RbBaTiTaO6 [R3m] by r²SCAN => theoretical bandgap energy 2.79 eV